Calculated properties

SrRhAs [P213] by MACE-MPA-0 (machine-learned potential) (remark: without LO-TO splitting) → ω_max(Γ) 240 cm^-1